gaseous GeFI⁺, doublet, cation of: fluoroiodogermylene
functional: ωB97X-D3(BJ)
energy of zero-point vibrations: 0.064 eV

gaseous RuOF3⁻, singlet, anion of: trifluorooxoruthenium
functional: ωB97X-D3(BJ)
remark: a ground state's spin is unsure
energy of zero-point vibrations: 0.226 eV
harmonic frequency of the softest vibrational mode: 104 cm^-1
largest harmonic wavenumber: 1006 cm^-1